First-principles data

[HSE06, on the structure from r2SCAN+U] Gd3CuO6 [P-1]: optical dielectric constant = 4.74
[DFT-r2SCAN] barium bismuth oxide Ba5Bi2O2 [Ima2, No. 46]: optical dielectric constant = 7.50, frequency of the lowest Γ-point optical mode = -57 cm-1, max. Gamma-point phonon frequency (incl. LO/TO splitting) = 359 cm-1
[HSE06, on the structure from r2SCAN+U] niobium vanadium oxide Nb4VO12 [P1, No. 1]: optical dielectric constant = 4.96
[r2SCAN0] YZrF7 [P21]: optical dielectric constant = 2.09, frequency of the lowest Γ-point optical mode = 36 cm-1, max. Gamma-point phonon frequency (incl. LO/TO splitting) = 653 cm-1
[r2SCANh] Li2ZnGeO4 [Pc]: optical dielectric constant = 2.99, frequency of the lowest Γ-point optical mode = 119 cm-1, max. Gamma-point phonon frequency (incl. LO/TO splitting) = 831 cm-1
[DFT-r2SCAN] Ba3Zr2O7 [I4/mmm]: optical dielectric constant = 4.27, frequency of the lowest Γ-point optical mode = 67 cm-1, max. Gamma-point phonon frequency (incl. LO/TO splitting) = 678 cm-1
[DFT-HSE06] calcium tantalum oxide Ca4Ta2O9 [P21/c, No. 14]: optical dielectric constant = 3.76, frequency of the lowest Γ-point optical mode = 66 cm-1, max. Gamma-point phonon frequency (incl. LO/TO splitting) = 829 cm-1
[DFT-r2SCAN] strontium niobium oxide Sr2Nb2O7 [P-1, No. 2]: optical dielectric constant = 3.74, frequency of the lowest Γ-point optical mode = 49 cm-1, max. Gamma-point phonon frequency (incl. LO/TO splitting) = 849 cm-1
[r2SCANh] MgSnAsP [I212121, No. 24]: optical dielectric constant = 8.35, frequency of the lowest Γ-point optical mode = 81 cm-1, max. Gamma-point phonon frequency (incl. LO/TO splitting) = 374 cm-1
[HSE06, on the structure from r2SCAN+U] gamma-LiFeO2 [I41/amd, No. 141]: optical dielectric constant = 5.06
[DFT-HSE06] MgAl2O4 spinel: optical dielectric constant = 2.87, frequency of the lowest Γ-point optical mode = 267 cm-1, max. Gamma-point phonon frequency (incl. LO/TO splitting) = 860 cm-1; vs experimental value: electronic permittivity = 3 (square of refractive index)
[DFT-r2SCAN] magnesium niobium oxide Mg3Nb6O11 [P-3m1, No. 164]: optical dielectric constant = 6.80, frequency of the lowest Γ-point optical mode = 151 cm-1, max. Gamma-point phonon frequency (incl. LO/TO splitting) = 731 cm-1, mean infrared-active phonon frequency = 410 cm-1
[r2SCANh] potassium lanthanum oxide KLaO2 [R-3m, No. 166]: optical dielectric constant = 3.34, frequency of the lowest Γ-point optical mode = 90 cm-1, max. Gamma-point phonon frequency (incl. LO/TO splitting) = 499 cm-1
[r2SCANh] gamma-Bi2Sn2O7: optical dielectric constant = 5.13, frequency of the lowest Γ-point optical mode = -82 cm-1, max. Gamma-point phonon frequency (incl. LO/TO splitting) = 730 cm-1
[r2SCANh] orthorhombic perovskite LaInO3: optical dielectric constant = 4.26, frequency of the lowest Γ-point optical mode = 77 cm-1, max. Gamma-point phonon frequency (incl. LO/TO splitting) = 627 cm-1
[r2SCANh] lanthanum aluminum oxide La3AlO6 [Cmc21, No. 36]: optical dielectric constant = 3.69, frequency of the lowest Γ-point optical mode = 67 cm-1, max. Gamma-point phonon frequency (incl. LO/TO splitting) = 768 cm-1
[DFT-r2SCAN] Cd3BeSe4 [I-42m]: optical dielectric constant = 6.34, frequency of the lowest Γ-point optical mode = 50 cm-1, max. Gamma-point phonon frequency (incl. LO/TO splitting) = 461 cm-1, mean infrared-active phonon frequency = 146 cm-1
[DFT-HSE06] KGeIO6 [P312]: optical dielectric constant = 2.76, frequency of the lowest Γ-point optical mode = 102 cm-1, max. Gamma-point phonon frequency (incl. LO/TO splitting) = 774 cm-1
[r2SCANh] yttrium bismuth oxide YBiO4 [P2/c, No. 13]: optical dielectric constant = 4.95, frequency of the lowest Γ-point optical mode = 32 cm-1, max. Gamma-point phonon frequency (incl. LO/TO splitting) = 674 cm-1
[DFT-r2SCAN] jadeite (NaAlSi2O6) [C2/c, No. 15]: optical dielectric constant = 2.73, frequency of the lowest Γ-point optical mode = 129 cm-1, max. Gamma-point phonon frequency (incl. LO/TO splitting) = 1185 cm-1, mean infrared-active phonon frequency = 308 cm-1
[r2SCANh] BaZn2O3 [Immm]: optical dielectric constant = 4.13, frequency of the lowest Γ-point optical mode = 93 cm-1, max. Gamma-point phonon frequency (incl. LO/TO splitting) = 618 cm-1
[r2SCANh] strontium aluminum arsenide Sr3Al2As4 [C2/c, No. 15]: optical dielectric constant = 7.62, frequency of the lowest Γ-point optical mode = 58 cm-1, max. Gamma-point phonon frequency (incl. LO/TO splitting) = 353 cm-1
[r2SCANh] Zn3TeSe2 [Cc]: optical dielectric constant = 6.56, frequency of the lowest Γ-point optical mode = 51 cm-1, max. Gamma-point phonon frequency (incl. LO/TO splitting) = 241 cm-1
[r2SCANh] BaNb2O6 [Pbam]: optical dielectric constant = 4.61, frequency of the lowest Γ-point optical mode = 15 cm-1, max. Gamma-point phonon frequency (incl. LO/TO splitting) = 862 cm-1